Y6AuTe5 (space group P-3m1), (01-14) facet / RPBE / adsorption energy of H by RPBE: -0.26 eV
Ba2RhH6 (space group I4/mmm), (110) facet / DFT (r2SCAN) / surface energy: 0.44 J/m²
ScCoSi (space group Pnma), (101) facet / RPBE / adsorption energy of N by RPBE: -0.86 eV
Cs6Ga12Ge13Si4Sb5 (space group F-43m) / r2SCAN+rVV10 / shear modulus: 37 GPa / Young's modulus: 89 GPa